Computed values

We ran rVV10 on ordered BiSbS₁.₅Te₁.₅ in Pm and found that its softest optical mode frequency at q = 0 (negative if unstable) is 26.25 1/cm.